the ferromagnetic Ni(111) surface with one top-plane Ni atom replaced by Hf was studied in rev-vdW-DF2, where its z(Hf) − z(top atoms of clean surface) equals 0.36 Å, its off-site relaxation distance of hafnium equals 0.36 Å, its distance from the hafnium atom to its nearest nickel neighbor equals 2.53 Å, its q_Bader(Hf) equals 1.34 e, its slab magnetic moment change equals -3.6 μB and its maximum host-atom displacement equals 0.05 Å.